DFT results

With r²SCAN, we obtain for CaAu2(SO4)4 (space group C2/m) an rms atomic displacement of calcium per Cartesian direction at 298 K of 0.107 Å, an rms atomic displacement of gold per Cartesian direction at 298 K of 0.095 Å, an rms atomic displacement of sulfur per Cartesian direction at 298 K of 0.100 Å and an rms atomic displacement of oxygen per Cartesian direction at 298 K of 0.122 Å.
With r2SCAN+rVV10, we obtain for SbAs2P (space group #6) an rms atomic displacement of antimony per Cartesian direction at 298 K of 0.115 Å, an rms atomic displacement of arsenic per Cartesian direction at 298 K of 0.119 Å and an rms atomic displacement of phosphorus per Cartesian direction at 298 K of 0.116 Å.
Calculations on Al2BaSiS6 (space group #1) with r²SCAN yield an rms atomic displacement of barium per Cartesian direction at 298 K of 0.144 Å, an rms atomic displacement of aluminum per Cartesian direction at 298 K of 0.098 Å, an rms atomic displacement of silicon per Cartesian direction at 298 K of 0.093 Å and an rms atomic displacement of sulfur per Cartesian direction at 298 K of 0.106 Å.
Calculations on TlLuC2O6 (space group #15) with r²SCAN yield an rms atomic displacement of thallium per Cartesian direction at 298 K of 0.152 Å, an rms atomic displacement of lutetium per Cartesian direction at 298 K of 0.088 Å, an rms atomic displacement of carbon per Cartesian direction at 298 K of 0.102 Å and an rms atomic displacement of oxygen per Cartesian direction at 298 K of 0.136 Å.